We ran PBEsol on TaMo$_{7}$ intermetallic [No. 71] and found that its average DOS within approximately ±0.2 eV of the Fermi level is 0.541 states/eV per atom.
When Ta$_{2}$Co intermetallic [No. 140] is calculated with SCAN, the average DOS within approximately ±0.2 eV of the Fermi level is 0.869 states/eV per atom.
We ran OFR2 on Zr$_{2}$TiSe$_{3}$Te$_{2}$S [No. 8] and found that its average DOS within approximately ±0.2 eV of the Fermi level is 0.224 states/eV per atom.
We ran r2SCAN on L12 GaPt$_{3}$ [No. 221] (under +6.75% shear between [110] and [001]) and found that its average DOS within approximately ±0.2 eV of the Fermi level is 0.618 states/eV per atom, its Fermi velocity averaged over the Fermi surface is 3.744 10⁵ m/s, its elastic strain energy is 21.90 meV/atom and its shear stress is 6.891 GPa.
When AuPt5 [C2/m] (at 16 GPa) is calculated with r2SCAN+rVV10, the average DOS within approximately ±0.2 eV of the Fermi level is 1.315 states/eV per atom.
When Pt$_{4}$AuNi$_{5}$ intermetallic [No. 123] is calculated with HSE06, the average DOS within approximately ±0.2 eV of the Fermi level is 0.328 states/eV per atom, the spin polarization near the Fermi level is -38.39 % and the highest spin moment of any atom is 1.261 μB.
When MnTiVO$_{4}$ (manganese titanium vanadium oxide) [No. 8] is calculated with PBEsol (remark: doubtful: the average over energy may be far from the value at the Fermi level itself, and can even change the other way), the average DOS within approximately ±0.2 eV of the Fermi level is 0.378 states/eV per atom.
When BaGaO$_{3}$ (barium gallium oxide) [No. 221] is calculated with r2SCAN-L, the average DOS within approximately ±0.2 eV of the Fermi level is 1.154 states/eV per atom.
We ran PBEsol on La$_{3}$RuGa intermetallic [No. 69] and found that its average DOS within approximately ±0.2 eV of the Fermi level is 0.741 states/eV per atom.
When Nb$_{6}$InSn intermetallic [No. 200] is calculated with PBEsol, the average DOS within approximately ±0.2 eV of the Fermi level is 1.478 states/eV per atom.
We ran HSE06 on Cr2B [I4/mcm] (-1% biaxial strain in the (001) plane) and found that its average DOS within approximately ±0.2 eV of the Fermi level is 0.381 states/eV per atom, its elastic strain energy is 3.681 meV/atom and its mean in-plane normal stress in the tension-positive convention is -6.318 GPa.
We ran r2SCAN-L on NiAl (nickel monoaluminide) [No. 166] and found that its average DOS within approximately ±0.2 eV of the Fermi level is 0.401 states/eV per atom and its Fermi velocity averaged over the Fermi surface is 6.287 10⁵ m/s.